Calculated properties

We ran HSE06 on cesium silver erbium chloride (Cs2AgErCl6) (No. 225) (remark: 4f levels left out) and found that its calculated band gap is 5.32 eV. We ran r2SCAN on TiVW2 intermetallic (No. 216) and found that its calculated band gap is 0.00 eV.